Calculated properties

At the DFT-PBEsol level, L12 Ni3Sn (space group Pm-3m) (+2.4% strain along the [001] axis, no transverse cell relaxation) shows a Fermi-surface average of v_F of 1.474 10⁵ m/s, an energy relative to the unstrained structure of 5.622 meV/atom and a stress along the uniaxial loading direction (positive for tension) of 6.194 GPa.